Simulation summary

Ti(N(CH3)2)3Cp adsorbed on N/Ti-terminated TiN(100); rev-vdW-DF2; longest Ti-N bond length within the adsorbate: 1.97 Å; longest C-N bond length within the adsorbate: 1.46 Å; longest Ti-C bond length within the adsorbate: 2.44 Å; longest C-C bond length within the adsorbate: 1.42 Å